At the DFT (PBE) level, B1 GaAs shows a density of 6.128 g/cm³, a mean distance to the nearest neighbour of 2.696 Å, a lattice constant a of 5.392 Å and a shortest distance from Ga to another atom of 2.696 Å. Experiment gives GaAs (phase not stated) a density of 5317 kg/m³ (4 K). According to PET-OMAD-S (machine-learned potential), rhombohedral Sn4GeSeTe4 [R3m] (biaxial ε∥ = -1.2%, (0001) plane) has a volume of 28.7 Å³/atom.